Simulation summary

Within DFT (PBEsol), RbTlSb2S4 (C2) is found to have a minimum optical phonon frequency ω_min at the Γ point (imaginary modes negative) of 26.95 1/cm.
ScCuRhSi2 (I-4m2) was studied in hybrid DFT (HSE06), where its minimum optical phonon frequency ω_min at the Γ point (imaginary modes negative) equals 125.8 1/cm.
Within MACE-MPA-0+D3(BJ) (machine-learned potential), Be2Mg2OTe3 (P-4m2) is found to have a minimum optical phonon frequency ω_min at the Γ point (imaginary modes negative) of -328.9 1/cm.
AlSBr (Pmn21) (on the lattice of GaSBr) was studied in BEEF-vdW, where its minimum optical phonon frequency ω_min at the Γ point (imaginary modes negative) equals 44.91 1/cm.